Calculated properties

RPBE//r2SCAN+rVV10 gives the etch step (*Ge)2(*GeF)GeF + NH3(g) → (*Ge)2(*GeF)Ge(NH2) + HF(g) (NH3 replacing F) on germanium (100) surface in the 2×1 reconstruction with one fluorine atom at each end of every dimer (lateral cell size: 1.28 nm²) (remark: not checked against measurements) an energy of adsorption before reaction (negative = favourable) of -0.32 eV, a ΔE_rxn with reactants and products at infinite separation of 0.32 eV, an overall reaction energy at the best site identified (reactants and products both separated) of 0.26 eV, a reaction energy before product desorption (relative to isolated reactants) of 0.10 eV and an energy required to desorb the volatile reaction product of 0.23 eV.

r2SCAN+rVV10 predicts that the reaction ZrCl4 → ZrCl3* + Cl* (dissociative adsorption) on bare, siloxane-bridged (0001) surface of α-quartz SiO2 (computational cell spanning 1.44 nm^2) (remark: not checked against measurements) has a pre-reaction adsorption energy (negative = energetically favorable) of -0.41 eV and an E_product − E_separated reactants at the lowest-energy site found of 2.99 eV.

HSE06-D3(BJ)//r2SCAN+rVV10 gives the ligand transfer F* + Ga(CH3)3 → CH3* + GaF(CH3)2, which hands CH3 to a top Hf atom (originally bonded to 5 F and 1 O) on F-covered amorphous HfO2 (6.7 F atoms/nm²) (in-plane supercell area: 1.19 nm2) (remark: not checked against measurements; one patch of a glass that a learned potential made; the surface is metastable, as it has a lower form) an adsorption energy of the reactant in the initial state, negative when bound of -1.06 eV, a ΔE (separated reactants → separated products) of 0.92 eV, a ΔE from separated reactants to adsorbed products, prior to desorption of -0.65 eV and a reaction energy of the product desorption step of 1.57 eV.

RPBE//r2SCAN+rVV10 predicts that the reaction GaCl3(g) + H* → GaCl2* + HCl(g) (exchange with a surface group; the molecule's Cl atom bonds to the surface group's H atom, and the rest of the molecule stays on the surface) at a surface N adatom on H-covered AlN(0001)-2×2 with N adatoms (1.00 nm² cell) (remark: not checked against measurements) has a ΔE_ads before reaction (negative if bound) of -0.41 eV and an energy of the separated products relative to the separated reactants of 0.79 eV.

RPBE//r2SCAN+rVV10 gives the etch step (*N)2Si(OH)2 + H2O(g) → (*N)Si(OH)3 + *NH (H2O breaking the Si-N back bond; once the site has reacted with 1 H2O; the site also has a dative bond to *NH2) on β-Si3N4(0001) with 6.0 OH and 6.0 NH per nm² (1.50 nm² cell) (remark: not checked against measurements; the surface is metastable, as it has a lower form) an energy of adsorption before reaction (negative = favourable) of -0.48 eV.

HSE06-D3(BJ)//r2SCAN+rVV10 with a CCSD(T) cluster correction predicts that the reaction Si-H* + SiH3(NMe2) → Si-SiH3* + HNMe2 (ligand exchange on a hydrogen-ended surface) on Si(100)-(2×1), with one H on each dimer atom (1.18 nm² cell) (remark: not checked against measurements) has a pre-reaction adsorption energy (negative = energetically favorable) of -0.46 eV, a reaction energy with reactants and products at infinite separation of 0.09 eV, a reaction energy ΔEr before product desorption, referenced to the separated reactants of -0.21 eV and an energy cost of releasing the product molecule from the surface into the gas phase of 0.29 eV.

RPBE//r2SCAN+rVV10 gives the reaction O-H* + Ta(NtBu)(NEt2)3 → O-Ta(NtBu)(NEt2)2* + HNEt2 (first ligand exchange) on amorphous Ta2O5 with a surface OH concentration of 4.7 per nm² (1.27 nm² simulation cell) (remark: not checked against measurements; one patch of a glass that a learned potential made) a ΔE_ads before reaction (negative if bound) of 0.53 eV, an energy of the separated products relative to the separated reactants of -1.04 eV, a ΔE_rxn from the separated reactants to the separated products, at the most favourable site found of -0.42 eV, an energy of the adsorbed products relative to the separated reactants, before desorption of -0.22 eV and an E_des (product) of -0.82 eV.

r2SCAN+rVV10 predicts that the reaction O-H* + GeBr4 → O-GeBr3* + HBr (first ligand exchange) on hydroxylated α-Al2O3(0001) slab carrying 15.3 bridging OH groups per square nanometre (computational cell spanning 1.37 nm^2) (remark: not checked against measurements) has a pre-reaction adsorption energy (negative = energetically favorable) of -0.55 eV, a reaction energy with reactants and products at infinite separation of 0.32 eV and an energy of the separated products relative to the separated reactants for the best site identified of -0.04 eV.

RPBE//r2SCAN+rVV10 predicts that the ligand transfer O* + SO2Cl2 → O-SO2Cl* + Cl*, which hands Cl to a top W atom (originally bonded to 5 O) on bare monoclinic WO3(001) (1.08 nm² cell) (remark: not checked against measurements) has an adsorption energy of the reactant in the initial state, negative when bound of 0.33 eV and an energy of the product relative to the separated reactants of 0.87 eV.

HSE06-D3(BJ)//r2SCAN+rVV10 gives the etch step CH3Cl(g) → CH3 (on 1 S) + Cl (on 1 Zn) (CH3Cl breaking its C-Cl bond) on clean zincblende ZnS(110) (in-plane supercell area: 1.22 nm2) (remark: not checked against measurements) an adsorption energy of the reactant in the initial state, negative when bound of -0.60 eV and an energy of the product relative to the separated reactants of -0.64 eV.

RPBE//r2SCAN+rVV10 gives the reaction Zn(C2H5)2(g) → ZnC2H5* + C2H5* (dissociative adsorption; ZnC2H5 goes to the As atom and C2H5 to the Ga atom) at the two atoms of one dimer (bare Ga and bare As) on clean (001) surface of GaAs in the c(4×4)α reconstruction (central dimer of the block, 1.28 nm² surface cell) (remark: not checked against measurements) a ΔE_ads before reaction (negative if bound) of 0.38 eV and an E(product) − E(separated reactants) of 0.27 eV.

ωB97M-V//r2SCAN+rVV10 with a CCSD(T) cluster correction predicts that the reaction H(g) + F* → HF(g) (abstraction by a radical) at a surface C atom on otherwise H-terminated diamond (111) surface (H bonded to a neighbouring C, A = 0.88 nm² per cell) (remark: not checked against measurements) has a ΔE_ads before reaction (negative if bound) of -0.01 eV, an energy of the separated products relative to the separated reactants of -0.80 eV, an energy of the adsorbed products relative to the separated reactants, before desorption of -0.84 eV and an E_des (product) of 0.04 eV.

rev-vdW-DF2//r2SCAN+rVV10 gives the etch step (*GeH)(*Si)2Si(OH) + HBr(g) → (*GeH)(*Si)2SiBr + H2O(g) (HBr replacing OH) on (OH + H)/Si0.5Ge0.5(100) (one Si–OH and one Ge–H per dimer, alternate sides of the row) (reacting Si initially bonded to O (1.66 Å), Si (2.35 Å), Si (2.36 Å) and Ge (2.47 Å), breaking the 1.66 Å bond, cell area 1.22 nm²) (remark: not checked against measurements; one random arrangement of the alloy) an energy of adsorption before reaction (negative = favourable) of -0.45 eV, a ΔE_rxn with reactants and products at infinite separation of -0.35 eV, a reaction energy before product desorption (relative to isolated reactants) of -0.72 eV and an energy required to desorb the volatile reaction product of 0.37 eV.

rev-vdW-DF2//r2SCAN+rVV10 gives the reaction AsH2C(CH3)3(g) → AsHC(CH3)3* + H* (dissociative adsorption; AsHC(CH3)3 goes to the Ga atom and H to the P atom) at the two atoms of one dimer (bare Ga and bare P) on GaP(001)-2×4 mixed-dimer surface, clean (computational cell spanning 2.36 nm^2) (remark: not checked against measurements) a pre-reaction adsorption energy (negative = energetically favorable) of -0.76 eV and an E(product) − E(separated reactants) of -1.02 eV.